First-principles data

ZnO (space group P63mc) doped with 1.2×10²¹ cm⁻³ Mn (2.78% of the Zn sublattice), neutral dopants in a periodic supercell, undoped r2SCAN lattice parameters, without SOC by LAK on r²SCAN geometries (remark: not checked against measurements) → theoretical mean energy of the lowest majority-spin Mn d level in the gap (above the valence band edge) 0.11 eV, theoretical bottom of the lowest majority-spin Mn d level in the gap (above the valence band edge) 0.07 eV, theoretical top of the lowest majority-spin Mn d level in the gap (above the valence band edge) 0.15 eV, filling of the lowest majority-spin Mn d level in the gap 100 %, share on Mn of the lowest majority-spin Mn d level in the gap 66 %